DFT results

ordered Ga₀.₅Al₀.₅Sb (#115), Ta_Ga center, an ordered alloy by HSE06 => shortest Ta–Sb separation, defect charge +1 2.70 Å, displacement of Ta from the lattice site in charge state +1 0.03 Å, shortest Ta–Sb separation, defect charge 0 2.72 Å, displacement of Ta from the lattice site in charge state 0 0.02 Å